Simulation summary

YCuAl intermetallic (C2/m); MACE-MPA-0 (machine-learned potential) (remark: without LO-TO splitting); ω$_{max}$(Γ) 264 1/cm
alpha-VBiPbO$_5$; GGA-PBEsol (remark: without LO-TO splitting); ω$_{max}$(Γ) 855 1/cm
PtIn2 (Fm-3m), +1.2% biaxial strain in the (111) plane; r²SCAN (remark: without LO-TO splitting); ω$_{max}$(Γ) 138 1/cm
RbCs$_2$AsF$_6$ (Fm-3m), [110] axis strained by +1.6%, remaining dimensions unchanged; GGA-PBEsol (remark: without LO-TO splitting); ω$_{max}$(Γ) 467 1/cm